scalar-relativistic ωB97M-V predicts that an isolated pair of neutral Li and V atoms (lowest electronic state found, head-on collision, by centre-of-mass energy) (remark: not checked against measurements) has a distance of closest approach at 1000 eV of 0.2555 Å and a distance of closest approach at 3000 eV of 0.1415 Å.